Relaxed structures from a DFT study of interstitial B near the interface of SiO2 on Si3N4

They can include metastable forms and reference structures, such as a clean host or a free molecule. Learned potentials proposed many of the starting structures, and made any amorphous part.

A periodic cell (BH11N81O75Si97, charge +1), relaxed in r2SCAN:
265
Lattice="11.3 0 0 0 11.3 0 0.0291 0.0511 25.4063" pbc="T T T"
O 6.293 10.146 0.135
Si 6.868 8.629 0.232
O 9.023 5.893 0.341
N 1.732 6.393 0.3
Si 3.222 9.691 0.283
O 10.422 10.664 0.28
N 10.719 7.887 0.436
O 0.923 3.584 0.794
O 5.062 5.884 0.785
N 4.175 8.316 0.807
N 1.666 9.242 0.827
Si 9.607 2.605 0.878
Si 1.512 2.014 0.961
Si 6.242 4.773 1.073
N 3.762 11.109 1.083
B 11.049 4.017 1.209
N 8.078 3.185 1.337
Si 3.611 3.841 1.316
Si 5.498 10.899 1.288
Si 9.941 6.686 1.395
N 6.253 1.02 1.659
O 2.904 2.403 1.658
N 5.191 3.536 1.762
N 6.626 7.981 1.822
Si 10.619 11.275 1.791
N 9.298 1.077 1.854
N 11.123 5.36 1.945
Si 1.577 6.109 1.935
N 0.648 1.099 2.087
Si 7.735 1.635 2.092
N 2.754 4.936 2.323
Si 5.015 8.396 2.363
N 7.123 5.341 2.475
Si 1.263 9.207 2.514
Si 5.507 2.144 2.772
N 10.985 9.903 2.771
N 5.189 10.029 2.801
Si 7.951 3.923 2.919
N 9.158 7.161 2.895
H 10.226 9.246 2.924
Si 3.75 10.995 2.89
Si 7.381 6.975 2.971
N 1.388 7.517 3.013
H 3.712 6.764 3.448
N 7.049 2.525 3.498
N 2.341 10.181 3.472
Si 10.946 4.612 3.609
N 4.314 1.227 3.669
N 0.88 3.457 3.748
N 4.388 7.475 3.685
Si 0.702 1.727 3.799
N 9.461 3.837 3.789
Si 2.407 4.247 3.844
H 9.713 1.832 4.056
N 10.474 1.279 4.417
Si 9.637 6.761 4.537
N 11.147 6.027 4.614
N 6.824 7.428 4.595
N 2.413 5.676 4.713
Si 1.353 6.935 4.707
N 1.941 1.144 4.858
N 3.433 3.524 4.989
Si 3.513 1.855 5.112
N 8.424 5.581 5.102
Si 1.868 10.714 5.074
H 7.44 2.436 5.233
Si 5.236 7.227 5.166
Si 8.996 4.048 5.521
N 0.31 10.402 5.656
Si 10.277 0.315 5.767
Si 7.777 6.872 5.937
N 9.271 7.792 5.857
N 8.07 2.714 6
Si 3.302 4.997 5.963
N 4.863 5.674 6.011
N 1.837 7.709 6.191
N 3.063 10.151 6.204
N 8.909 10.694 6.265
H 5.542 10.691 6.393
H 10.715 5.176 6.506
N 5.051 8.289 6.554
N 4.151 1.539 6.687
N 10.11 4.397 6.725
Si 3.34 8.536 6.791
Si 9.29 9.104 6.905
Si 4.272 11.134 6.958
N 10.739 0.868 7.289
N 2.261 5.175 7.358
Si 5.781 5.277 7.438
N 6.992 6.564 7.402
Si 0.354 10.649 7.369
Si 7.455 2.493 7.584
N 6.049 3.55 7.654
Si 1.807 6.8 7.737
N 7.687 9.171 7.739
Si 7.971 10.911 7.75
N 6.783 0.875 7.918
Si 6.316 8.149 7.865
N 10.755 9.299 7.948
N 1.627 0.215 8.138
Si 4.657 2.554 8.093
N 0.566 3.171 8.266
Si 10.233 3.809 8.294
N 3.146 7.697 8.311
Si 0.522 1.503 8.408
N 8.92 2.716 8.53
Si 1.942 4.073 8.633
N 4.207 10.838 8.682
N 4.879 5.555 8.843
N 3.249 3.095 8.881
N 0.558 6.953 8.931
Si 5.649 0.369 9.238
N 8.871 11.174 9.189
Si 0.228 8.614 9.305
Si 4.277 7.029 9.444
Si 2.587 10.969 9.434
N 5.599 8.158 9.465
Si 9.398 1.467 9.612
N 10.206 4.863 9.635
H 5.24 4.992 9.606
N 5.082 1.859 9.705
N 1.686 9.549 9.866
N 11.084 1.272 9.97
N 1.703 4.845 10.163
H 9.381 4.807 10.215
Si 0.238 5.751 10.223
N 6.46 10.65 10.294
Si 3.557 2.303 10.423
N 2.407 0.996 10.666
Si 8.044 11.179 10.685
N 10.893 8.693 10.891
Si 5.853 9.147 10.853
N 8.426 1.581 10.998
N 3.85 6.509 11.034
H 8.786 7.055 11.054
Si 0.644 0.865 11.382
Si 2.92 5.031 11.357
Si 1.167 9.217 11.471
N 3.671 3.488 11.708
Si 9.963 7.552 11.779
N 11.16 6.264 11.851
O 7.031 8.745 11.93
N 4.452 9.195 11.913
N 8.703 10.751 12.233
Si 3.757 7.654 12.324
N 0.946 10.682 12.281
N 2.026 8.018 12.404
Si 9.079 1.166 12.507
N 10.779 1.601 12.599
O 2.224 5.419 12.785
O 5.614 4.761 12.917
Si 1.145 6.62 12.948
Si 7.43 9.942 13.007
N 6.086 11.076 13.034
Si 4.543 3.554 13.25
N 9.62 8.179 13.331
Si 4.602 10.267 13.323
H 10.19 8.996 13.529
O 3.256 11.154 13.529
O 5.427 2.26 13.583
O 8.053 1.629 13.7
N 4.656 7.069 13.751
Si 1.697 10.756 13.811
Si 6.015 5.979 13.909
O 7.465 6.768 13.897
Si 6.51 1.154 13.968
Si 0.121 1.898 14.135
O 1.232 3.063 14.153
O 0.835 6.883 14.527
Si 8.42 7.957 14.531
O 0.89 0.559 14.637
O 3.62 3.761 14.611
O 1.531 9.427 14.683
N 7.569 9.453 14.653
N 4.843 9.563 14.903
O 10.282 2.236 15.209
Si 4.519 7.932 15.247
O 6.195 5.172 15.316
Si 2.266 3.286 15.399
O 6.382 0.541 15.481
Si 1.534 8.022 15.468
Si 6.287 10.198 15.636
O 3.055 7.627 15.843
O 9.133 7.786 15.969
O 2.449 1.865 16.218
O 5.649 7.42 16.321
O 1.525 4.348 16.431
Si 6.343 5.987 16.704
Si 10.259 2.01 16.804
O 10.515 5.795 16.819
O 0.814 8.242 16.888
O 8.772 1.542 17.153
Si 9.318 6.796 17.23
O 6.188 9.956 17.245
O 0.104 0.977 17.26
O 7.84 6.106 17.32
Si 1.711 0.901 17.354
Si 0.223 4.667 17.391
O 1.981 10.577 17.474
O 10.587 3.374 17.576
O 5.485 5.161 17.753
Si 1.227 9.261 18.095
O 4.712 2.804 18.315
Si 7.995 1.796 18.537
O 7.304 3.262 18.566
Si 5.854 10.778 18.606
O 4.396 0.168 18.711
O 6.857 0.709 18.717
O 2.288 1.588 18.71
Si 5.825 3.918 18.71
O 9.681 7.511 18.656
O 11.107 9.716 18.741
O 0.638 5.119 18.875
Si 3.861 1.655 19.079
O 2.108 8.401 19.185
Si 9.989 8.85 19.535
O 9.072 1.515 19.706
O 8.573 9.589 19.77
O 6.037 9.853 19.933
O 5.759 4.603 20.171
O 3.862 6.553 20.191
Si 0.782 4.966 20.472
Si 2.53 7.462 20.456
O 3.994 2.123 20.621
O 1.881 3.797 20.694
Si 7.378 9.863 20.845
O 1.347 6.431 20.929
O 10.612 8.738 21.047
Si 4.86 5.601 21.066
Si 8.983 0.999 21.235
O 10.7 4.525 21.266
Si 3.183 3.23 21.466
O 7.677 11.341 21.493
O 10.251 0.066 21.613
O 2.911 8.444 21.704
O 8.977 2.413 22.043
O 4.016 4.535 21.964
O 5.81 6.527 21.974
O 7.269 8.739 22.012
Si 10.848 9.954 22.12
Si 10.081 3.543 22.431
O 1.127 10.248 22.367
O 2.709 2.391 22.746
Si 6.819 7.42 22.851
Si 2.2 9.182 22.937
O 11.302 2.645 22.989
O 8.131 6.53 23.239
O 10.143 9.444 23.49
Si 1.456 2.854 23.612
O 9.399 4.366 23.671
O 1.534 4.543 23.671
O 1.284 8.105 23.756
O 3.687 6.523 24.017
O 3.235 9.791 24.045
Si 8.359 5.392 24.368
N 6.128 7.777 24.386
Si 2.572 5.438 24.543
O 1.548 1.725 24.813
H 9.876 2.144 24.928
O 6.959 4.799 24.961
Si 4.737 7.123 25.131
Si 9.953 9.3 25.074
O 3.43 4.21 25.171
Si 1.069 7.955 25.339
O 8.449 8.879 25.375

A periodic cell (BH11N81O75Si97, charge +2, net moment 1 μB), relaxed in r2SCAN:
265
Lattice="11.3 0 0 0 11.3 0 0.0291 0.0511 25.4063" pbc="T T T"
Si 9.682 3.06 0.078
O 6.174 10.171 0.056
O 1.04 3.786 0.236
Si 6.879 8.691 0.211
O 8.938 5.963 0.325
N 1.81 6.479 0.276
Si 3.154 9.675 0.255
O 10.453 10.707 0.31
N 10.689 7.894 0.37
B 11.203 4.176 0.746
O 5.003 6.022 0.848
N 4.194 8.409 0.784
N 1.629 9.25 0.829
Si 2.032 1.169 1.003
Si 6.082 4.863 1.147
N 3.502 11.224 1.102
N 8.46 2.944 1.249
Si 5.444 11.008 1.189
Si 3.51 3.808 1.256
Si 9.961 6.688 1.352
N 6.211 1.128 1.462
O 2.842 2.393 1.665
N 5.108 3.589 1.774
N 11.181 5.333 1.805
N 6.661 8.009 1.806
Si 1.613 6.12 1.887
Si 10.597 11.144 1.888
Si 7.808 1.507 1.964
N 0.692 0.927 2.108
N 8.943 0.287 2.278
N 2.723 4.91 2.274
Si 5.054 8.432 2.331
N 7.195 5.272 2.397
Si 1.307 9.157 2.542
Si 5.549 2.184 2.691
N 5.175 10.11 2.652
Si 8.084 3.837 2.752
N 11.021 9.761 2.81
Si 7.424 6.938 2.933
N 9.194 7.123 2.857
N 1.458 7.484 2.994
H 10.288 9.081 2.979
Si 3.772 11.009 2.985
H 8.643 11.051 3.092
N 7.134 2.497 3.308
Si 11.002 4.57 3.472
H 3.636 6.955 3.458
N 2.396 10.127 3.504
N 4.387 1.241 3.648
N 0.923 3.417 3.667
N 9.514 3.823 3.709
N 4.433 7.538 3.663
Si 0.757 1.689 3.751
Si 2.433 4.229 3.812
H 9.784 1.891 4.087
N 10.524 1.277 4.394
N 11.194 5.979 4.513
Si 9.686 6.718 4.508
N 6.856 7.388 4.545
N 2.468 5.663 4.676
Si 1.386 6.897 4.69
N 2.009 1.118 4.815
N 3.463 3.514 4.961
Si 3.559 1.855 5.112
N 8.473 5.563 5.061
Si 5.272 7.216 5.146
Si 1.9 10.698 5.098
H 7.425 2.44 5.188
Si 9.034 4.022 5.446
N 0.338 10.406 5.649
Si 10.315 0.322 5.757
N 9.314 7.778 5.806
N 8.074 2.707 5.932
Si 3.337 4.986 5.941
Si 7.822 6.85 5.901
N 4.9 5.662 5.979
N 1.866 7.689 6.163
N 3.099 10.136 6.206
N 8.942 10.689 6.234
H 10.86 5.014 6.389
H 5.563 10.68 6.384
N 5.091 8.276 6.528
N 10.179 4.309 6.636
N 4.184 1.531 6.678
Si 3.378 8.516 6.778
Si 9.326 9.091 6.869
Si 4.301 11.126 6.966
N 10.765 0.864 7.281
N 2.29 5.162 7.33
Si 5.817 5.264 7.412
N 7.033 6.547 7.363
Si 0.371 10.642 7.369
Si 7.482 2.476 7.54
N 6.08 3.536 7.623
Si 1.834 6.787 7.722
N 7.724 9.153 7.7
Si 8.004 10.897 7.735
Si 6.358 8.131 7.85
N 6.81 0.861 7.893
N 10.777 9.284 7.924
N 1.653 0.203 8.125
Si 4.691 2.551 8.095
N 0.604 3.159 8.238
Si 10.267 3.787 8.237
N 3.18 7.68 8.29
Si 0.554 1.496 8.405
N 8.945 2.701 8.478
Si 1.973 4.064 8.618
N 4.233 10.831 8.681
N 4.917 5.545 8.816
N 3.282 3.092 8.875
N 0.584 6.945 8.908
Si 5.681 0.36 9.233
N 8.899 11.162 9.172
Si 0.245 8.601 9.292
Si 4.311 7.013 9.433
N 5.637 8.141 9.447
Si 2.605 10.957 9.432
Si 9.418 1.462 9.588
N 10.227 4.854 9.57
H 5.273 4.976 9.578
N 5.111 1.852 9.698
N 1.7 9.537 9.852
N 11.104 1.273 9.957
N 1.72 4.838 10.14
H 9.381 4.823 10.122
Si 0.251 5.738 10.194
N 6.493 10.633 10.276
Si 3.577 2.29 10.422
N 2.424 0.985 10.652
Si 8.075 11.168 10.677
Si 5.885 9.131 10.846
N 10.901 8.68 10.874
N 8.448 1.575 10.972
N 3.871 6.49 11.018
H 8.793 7.042 11.027
Si 2.932 5.015 11.346
Si 0.649 0.864 11.38
Si 1.174 9.208 11.46
N 3.66 3.465 11.713
N 11.167 6.25 11.822
Si 9.965 7.537 11.762
O 7.064 8.742 11.925
N 4.479 9.169 11.897
N 8.718 10.76 12.237
Si 3.768 7.636 12.313
N 0.948 10.675 12.266
N 2.036 8.006 12.386
Si 9.082 1.18 12.497
N 10.791 1.608 12.597
O 2.228 5.406 12.767
O 5.576 4.729 12.946
Si 1.149 6.607 12.929
Si 7.45 9.937 13.014
N 6.098 11.062 13.025
Si 4.5 3.528 13.282
N 9.606 8.152 13.319
Si 4.622 10.24 13.311
H 10.192 8.953 13.539
O 3.271 11.118 13.498
O 5.378 2.229 13.611
O 8.025 1.656 13.659
N 4.645 7.054 13.753
Si 1.712 10.746 13.792
Si 5.995 5.954 13.921
O 7.444 6.742 13.889
Si 6.5 1.146 13.959
Si 0.105 1.885 14.154
O 1.123 3.125 14.283
O 0.827 6.873 14.506
Si 8.404 7.925 14.524
O 0.961 0.588 14.611
O 3.562 3.735 14.636
O 1.506 9.423 14.667
N 7.571 9.435 14.663
N 4.849 9.548 14.899
O 10.208 2.067 15.204
Si 4.508 7.921 15.249
O 6.176 5.158 15.335
Si 1.518 8.016 15.45
O 6.398 0.529 15.474
Si 2.222 3.299 15.481
Si 6.281 10.191 15.649
O 3.037 7.63 15.834
O 9.108 7.724 15.963
O 2.423 1.876 16.294
O 5.616 7.399 16.344
O 1.528 4.358 16.557
Si 6.3 5.96 16.73
Si 10.223 1.923 16.806
O 10.494 5.772 16.89
O 0.797 8.236 16.872
O 8.748 1.455 17.214
O 0.088 0.922 17.283
Si 9.276 6.765 17.25
O 6.125 9.985 17.267
Si 1.695 0.882 17.405
O 7.792 6.089 17.365
O 10.537 3.32 17.518
Si 0.174 4.621 17.463
O 1.994 10.558 17.492
O 5.422 5.11 17.756
Si 1.224 9.24 18.084
O 4.627 2.787 18.526
O 7.24 3.24 18.53
Si 7.944 1.784 18.561
O 9.639 7.508 18.667
O 11.11 9.699 18.743
Si 5.809 10.768 18.658
O 6.826 0.687 18.794
O 2.224 1.542 18.794
Si 5.776 3.901 18.753
O 4.359 0.153 18.864
O 0.47 4.994 19.006
O 2.084 8.36 19.18
Si 3.771 1.62 19.257
Si 9.983 8.842 19.525
O 8.997 1.606 19.779
O 8.584 9.616 19.763
O 6.039 9.811 19.965
O 5.79 4.622 20.201
O 3.809 6.493 20.191
Si 2.497 7.427 20.45
Si 0.728 4.935 20.59
O 3.81 2.035 20.824
O 1.793 3.753 20.825
Si 7.393 9.836 20.846
O 1.297 6.423 20.948
O 10.593 8.728 21.05
Si 4.823 5.569 21.074
Si 8.977 0.973 21.254
O 10.657 4.517 21.49
O 7.696 11.297 21.544
O 10.285 0.076 21.552
Si 3.071 3.212 21.661
O 2.913 8.419 21.691
O 4.009 4.507 21.991
O 5.741 6.548 21.976
O 7.335 8.678 22
Si 10.864 9.967 22.08
O 9.04 2.329 22.179
O 1.146 10.261 22.304
Si 10.101 3.465 22.579
Si 6.808 7.384 22.815
Si 2.198 9.195 22.891
O 2.616 2.522 23.031
O 8.059 6.355 23.186
O 11.249 2.769 23.449
O 1.605 4.746 23.524
O 10.168 9.522 23.481
O 1.27 8.146 23.731
O 9.208 4.126 23.98
O 3.745 6.62 23.982
O 3.208 9.826 24.033
Si 1.457 3.026 24.063
N 6.192 7.769 24.389
Si 8.189 5.392 24.456
Si 2.617 5.536 24.472
O 1.612 1.545 24.937
O 3.488 4.285 25.118
O 6.85 4.74 25.076
Si 4.751 7.206 25.112
Si 9.961 9.371 25.057
Si 1.047 7.972 25.306
O 8.436 9.032 25.348

A periodic cell (BH11N81O75Si97, charge +2, net moment 1 μB), relaxed in r2SCAN:
265
Lattice="11.3 0 0 0 11.3 0 0.0291 0.0511 25.4063" pbc="T T T"
O 6.301 10.161 0.133
Si 6.862 8.638 0.235
N 1.775 6.471 0.328
Si 3.212 9.732 0.291
O 10.494 10.612 0.291
O 9.066 5.839 0.351
N 10.715 7.892 0.406
Si 9.579 2.231 0.705
B 11.189 4.468 0.83
O 4.979 5.918 0.775
N 4.175 8.365 0.812
N 1.665 9.275 0.864
Si 1.333 1.914 1.05
O 11.05 3.11 1.086
Si 6.147 4.828 1.068
N 3.755 11.16 1.081
N 8.294 3.112 1.298
Si 3.532 3.871 1.289
Si 5.498 10.926 1.272
Si 9.942 6.724 1.378
N 6.26 1.052 1.62
O 2.653 2.534 1.658
N 5.12 3.535 1.709
N 9.257 0.884 1.81
N 6.619 7.97 1.821
N 11.182 5.414 1.94
Si 10.608 11.122 1.853
Si 1.634 6.199 1.965
Si 7.754 1.606 2.101
N 0.651 0.915 2.173
N 2.709 4.948 2.32
N 7.127 5.306 2.419
Si 5.023 8.421 2.373
Si 1.299 9.209 2.559
Si 5.506 2.17 2.73
Si 8.023 3.913 2.83
N 10.977 9.786 2.83
N 5.201 10.063 2.786
N 9.16 7.136 2.879
Si 3.758 11.02 2.891
Si 7.378 6.948 2.962
H 10.254 9.098 3.003
N 1.439 7.538 3.057
N 7.066 2.564 3.419
H 3.673 6.834 3.483
N 2.371 10.188 3.495
N 4.302 1.273 3.626
Si 10.975 4.589 3.572
N 0.892 3.419 3.728
N 4.401 7.498 3.693
N 9.486 3.831 3.756
Si 0.705 1.689 3.858
Si 2.404 4.237 3.857
H 9.73 1.897 4.136
N 10.456 1.254 4.42
Si 9.65 6.739 4.533
N 11.164 6.011 4.583
N 6.83 7.405 4.579
N 2.426 5.669 4.715
Si 1.362 6.924 4.743
N 1.963 1.133 4.886
N 3.444 3.523 4.989
Si 3.532 1.857 5.121
N 8.431 5.571 5.071
Si 1.892 10.7 5.108
H 7.412 2.452 5.231
Si 5.247 7.223 5.176
Si 9 4.042 5.499
N 0.323 10.394 5.655
Si 10.276 0.291 5.78
N 9.284 7.776 5.844
Si 7.789 6.857 5.927
N 8.069 2.709 5.974
Si 3.315 4.994 5.973
N 4.877 5.665 6.008
N 1.848 7.699 6.21
N 3.084 10.133 6.219
N 8.914 10.669 6.266
H 5.558 10.675 6.386
H 10.732 5.147 6.489
N 5.071 8.277 6.562
N 4.178 1.527 6.678
N 10.116 4.376 6.702
Si 3.361 8.521 6.813
Si 9.303 9.082 6.91
Si 4.296 11.121 6.965
N 10.747 0.852 7.29
N 2.272 5.164 7.36
Si 5.797 5.26 7.438
N 7.011 6.543 7.392
Si 0.362 10.634 7.377
Si 7.468 2.475 7.574
N 6.063 3.534 7.642
N 7.705 9.146 7.743
Si 1.82 6.787 7.758
Si 7.983 10.89 7.76
N 6.795 0.859 7.912
Si 6.338 8.127 7.878
N 10.767 9.279 7.943
N 1.638 0.203 8.133
Si 4.673 2.544 8.099
N 0.577 3.159 8.245
Si 10.243 3.793 8.28
N 3.166 7.679 8.323
Si 0.534 1.492 8.409
N 8.932 2.696 8.51
Si 1.951 4.057 8.634
N 4.22 10.828 8.684
N 4.899 5.537 8.843
N 3.26 3.079 8.875
N 0.567 6.94 8.936
Si 5.663 0.358 9.244
N 8.885 11.158 9.19
Si 0.235 8.601 9.312
Si 2.595 10.958 9.437
Si 4.298 7.008 9.457
N 5.619 8.136 9.471
Si 9.407 1.455 9.611
N 10.213 4.846 9.62
H 5.256 4.969 9.604
N 5.096 1.85 9.704
N 1.691 9.538 9.863
N 11.094 1.266 9.966
N 1.708 4.828 10.161
H 9.378 4.806 10.187
Si 0.242 5.733 10.225
N 6.475 10.632 10.289
Si 3.567 2.291 10.426
N 2.416 0.985 10.66
Si 8.057 11.165 10.689
N 10.898 8.682 10.894
Si 5.866 9.133 10.861
N 8.434 1.569 10.993
N 3.859 6.49 11.038
H 8.791 7.046 11.049
Si 0.648 0.857 11.384
Si 2.925 5.015 11.361
Si 1.173 9.207 11.474
N 3.677 3.475 11.707
N 11.163 6.25 11.848
Si 9.964 7.54 11.781
O 7.044 8.735 11.934
N 4.459 9.181 11.909
N 8.711 10.744 12.238
Si 3.763 7.64 12.327
N 0.953 10.674 12.278
N 2.032 8.004 12.399
Si 9.085 1.161 12.508
N 10.786 1.595 12.594
O 2.225 5.405 12.783
O 5.618 4.749 12.92
Si 1.148 6.607 12.947
Si 7.438 9.933 13.014
N 6.092 11.065 13.031
Si 4.549 3.542 13.254
N 9.619 8.165 13.334
Si 4.607 10.256 13.319
H 10.197 8.975 13.539
O 3.261 11.145 13.521
O 5.428 2.246 13.582
O 8.056 1.622 13.697
N 4.656 7.055 13.753
Si 1.702 10.75 13.811
Si 6.016 5.966 13.915
O 7.464 6.755 13.902
Si 6.514 1.143 13.967
Si 0.128 1.896 14.131
O 1.24 3.059 14.146
O 0.834 6.875 14.524
Si 8.418 7.944 14.535
O 0.896 0.556 14.634
O 3.626 3.752 14.613
O 1.534 9.419 14.678
N 7.569 9.443 14.66
N 4.841 9.551 14.898
O 10.288 2.242 15.201
Si 4.517 7.921 15.248
O 6.191 5.16 15.324
Si 2.267 3.285 15.396
O 6.383 0.53 15.48
Si 1.534 8.015 15.464
Si 6.281 10.188 15.637
O 3.053 7.619 15.844
O 9.127 7.775 15.975
O 2.441 1.869 16.227
O 5.645 7.41 16.326
O 1.525 4.351 16.423
Si 6.336 5.976 16.71
Si 10.252 2.011 16.795
O 10.51 5.787 16.823
O 0.812 8.238 16.884
O 8.753 1.56 17.128
Si 9.309 6.783 17.233
O 6.154 9.951 17.246
O 0.087 0.966 17.252
O 7.831 6.096 17.333
Si 1.694 0.902 17.352
Si 0.225 4.662 17.383
O 1.977 10.58 17.469
O 10.594 3.366 17.58
O 5.471 5.153 17.762
Si 1.22 9.265 18.083
O 4.682 2.803 18.373
Si 7.973 1.791 18.511
O 7.281 3.256 18.575
Si 5.83 10.774 18.606
O 6.841 0.7 18.701
O 2.256 1.584 18.721
Si 5.807 3.916 18.725
O 9.679 7.5 18.661
O 11.098 9.717 18.729
O 4.375 0.167 18.753
O 0.653 5.115 18.869
Si 3.822 1.648 19.114
O 2.099 8.413 19.185
Si 9.985 8.847 19.521
O 9.061 1.5 19.673
O 8.568 9.582 19.768
O 6.026 9.843 19.93
O 5.744 4.604 20.188
O 3.85 6.57 20.209
Si 0.747 4.99 20.466
Si 2.514 7.478 20.453
O 3.915 2.105 20.669
O 1.814 3.805 20.763
Si 7.368 9.855 20.832
O 1.327 6.448 20.928
O 10.614 8.753 21.039
Si 4.844 5.606 21.072
Si 8.959 0.998 21.199
O 10.634 4.58 21.237
Si 3.141 3.243 21.497
O 7.666 11.334 21.483
O 10.24 0.092 21.605
O 2.888 8.464 21.708
O 8.934 2.421 21.998
O 3.985 4.55 21.973
O 5.801 6.515 21.997
O 7.267 8.732 22.009
Si 10.832 9.976 22.098
Si 10.012 3.574 22.373
O 1.105 10.281 22.382
O 2.669 2.467 22.833
O 11.258 2.712 22.938
Si 6.811 7.423 22.85
Si 2.185 9.216 22.931
O 8.115 6.536 23.286
O 10.105 9.472 23.467
Si 1.377 2.994 23.59
O 9.323 4.325 23.659
O 1.448 4.668 23.67
O 1.274 8.142 23.77
O 3.674 6.575 23.993
O 3.21 9.829 24.055
Si 8.335 5.374 24.386
N 6.118 7.795 24.389
Si 2.539 5.526 24.52
H 9.763 1.88 24.723
O 1.353 1.979 24.89
O 6.937 4.794 25.011
Si 9.945 9.295 25.043
Si 4.71 7.182 25.117
O 3.316 4.245 25.156
Si 1.07 8.008 25.351
O 8.451 8.88 25.399
